First-principles data

Formula	Symmetry	System	Method	Remark	Result
rhombohedral lanthanum aluminium oxide	-	Rh_Al center, 1-in-8 replacement	r2SCAN	-	unit cell dimension a 5.411 Å; cell parameter along the c axis 13.15 Å; average nearest-neighbor distance at the 6-coordinate dopant site 2.012 Å; relative change in mean atomic volume 1.928 %
VNi3Se4	P-43m	-	r²SCAN-L	-	density of electronic states g(E) within roughly 0.4 eV on either side of the Fermi level 0.887 states/eV per atom
Se4 Sn2 Te2 Zr1	No. 8	-	PBEsol	doubtful: it includes the strain energy of another functional's geometry	E_f -0.54 eV/atom
La2 Mg1 Sn2 Zn1	No. 71	-	PBEsol	doubtful: it relaxed to a cell whose proportions differ from the given one's by over 8%	average volume per atom 26.5 A^3/atom
Au2 Ba1 Mg1 Zn2	No. 12	neutral V_Zn center, 24 atoms per supercell, pure elements as reference	PBEsol	-	defect formation enthalpy ΔH_f 0.86 eV
N3 W1 Y1 (100)	No. 40	thickness t = 7.5 Å	TM	-	calculated E_g 2.17 eV
In6 P1 Sb5	No. 12	-	MACE-MPA-0 (machine-learned potential)	-	wavenumber of the lowest-lying optical phonon at the Brillouin zone centre (negative if imaginary) 27.78 cm⁻¹
lanthanum(III) iodide	No. 63	-	HSE06+D3(BJ)	-	calculated smallest valence-to-conduction band gap at the same k-point 2.912 eV
Al2Mo3W2	R-3m	-	LDA	-	density of electronic states g(E) within roughly 0.4 eV on either side of the Fermi level 0.826 states/eV per atom
monoclinic strontium metaniobate	-	-	MS1	doubtful: it includes the strain energy of another functional's geometry	E_f -3.01 eV/atom
Sr2Zn3Ga4Si	P-4m2	neutral Ga vacancy (site 3 of 3), 30-atom cell	r2SCAN	-	average nearest-neighbor outward relaxation at the defect site -0.121 Å; greatest distance moved by any host atom 0.390 Å
Ba3AuAg3	C2/m	(100) surface, 11.2 Å film	rMS-RPBEl	-	density of electronic states g(E) within roughly 0.2 eV on either side of the Fermi level 0.606 states/eV per atom
Na2ScO6I	R-3	Te substituting for I, 1 in 4	MACE-MPA-0 (machine-learned potential)	-	substitutional energy -1.99 eV
Cu1 Pt2	No. 2	-	HSE06	-	density of electronic states g(E) within roughly 0.4 eV on either side of the Fermi level 0.552 states/eV per atom
Ge4 La1 Sr1	No. 119	-	r2SCAN	-	unit cell dimension a 4.577 Å; cell parameter along the c axis 14.15 Å
Ca3 Rh1 Zn3	No. 2	Ga_Zn center (3-fold site), 1-in-12 replacement	rev-vdW-DF2	-	density of electronic states g(E) within roughly 0.4 eV on either side of the Fermi level 0.610 states/eV per atom
Cr3 Fe10 V1	No. 38	-	MACE-MPA-0 (machine-learned potential)	-	E_f 0.01 eV/atom
In5 Sc3	No. 65	neutral V_In center (site 2 of 3), 32-atom simulation cell	vdW-DF3-opt2	-	density of electronic states g(E) within roughly 0.4 eV on either side of the Fermi level 0.701 states/eV per atom
Cr1 H6 Na3	No. 148	Zn_Cr center, 1-in-7 replacement	PBEsol	-	total spin magnetic moment of the cell 19 μB; largest on-site spin moment 2.189 μB
Co6 Ir6 Mo1 Ta2 W1	No. 44	-	HSE06	doubtful: it includes the strain energy of another functional's geometry	mixing energy relative to TaWIr3Co3 and TaMoIr3Co3 in the Amm2 structure 129.0 meV/atom
Ca1 La6 Te8	No. 139	-	HISS	doubtful	density of electronic states g(E) within roughly 0.4 eV on either side of the Fermi level 0.332 states/eV per atom
Mg4 Sc1 Se5 (100)	No. 139	thickness t = 3.8 Å	r2SCAN	-	surface formation energy 0.68 J m-2
Co1 Ga1 Pt1 Ti1 (100)	No. 119	thickness t = 9.6 Å	PBEsol	-	work function Φ 4.38 eV
MgYRh	Pnma	(010) surface, 8.1 Å film	r²SCAN+SOC	doubtful	density of electronic states g(E) within roughly 0.2 eV on either side of the Fermi level 0.503 states/eV per atom